* CIN [R3m]: RPA@r2SCAN formation energy 0.48 eV per atom; vs measured: formation enthalpy 38.3 kcal/mol (298 K)